Calculated properties

formula	symmetry	case	method	result
CuSSeZn	P3m1	under biaxial strain of -2% in the (10-10) plane	GGA-PBEsol	mean density of states in a window of roughly ±0.2 eV centred on EF 0.467 states/eV per atom; Fermi-surface average of vF 4.022 10⁵ m/s
CoGe2Pt	P21	-	DFT-LDA	mean density of states in a window of roughly ±0.2 eV centred on EF 0.508 states/eV per atom; isotropic shear modulus μ (Hill approximation) 30.87 GPa; E_Hill 86.71 GPa; νH 0.404; polycrystalline longitudinal sound velocity 4.044 km s⁻¹; transverse elastic wave velocity in the polycrystal 1.621 km s⁻¹